TaN (101̄0) (P6̄m2)/InSe (0001) (P6̄m2) interface
functional: r2SCAN+rVV10 with HSE06 band edges
remark: this method failed a lab check: a barrier's change between two metals on one substrate
Ec − EF at the interface: 0.88 eV
EF − Ev at the interface: 0.22 eV